According to r2SCAN, an O vacancy in a stack of amorphous HfO2 between TiN(001) electrodes with 5.2 more O per nm² (2.1 Å from the electrode's outer plane at interface 2, at a site bonded to 2 Hf + 1 Ti, 8.6×10¹³ per cm²) (remark: one site in one model; includes another atom's leaving its site; includes a wider rearrangement of the stack; not checked against measurements) has an E_form (EF = electrode Fermi level, μ referenced to molecular O2) of 4.70 eV, a scavenging energy to move this site's O into the electrode (negative if favourable), on an inner site of the electrode's N, which is pushed towards the interface or into it of 5.18 eV and a ΔE_seg of O from this site to the nearer interface (negative = favourable) of 3.02 eV.